Computed values

Ca5 Ga1 Zn4 (P4/mmm); r2SCAN; shear elastic modulus 24.6 GPa; Young's modulus of elasticity 60.6 GPa; Poisson's ratio 0.23; volumetric mass density 3.62 g cm⁻³; bulk modulus 37.7 GPa; universal anisotropic index 1.2
Al3 Fe1 Hf2 (R-3m); r2SCAN; shear elastic modulus 99.5 GPa; Young's modulus of elasticity 238 GPa; Poisson's ratio 0.20; volumetric mass density 8.30 g cm⁻³; bulk modulus 132 GPa; universal anisotropic index 0.00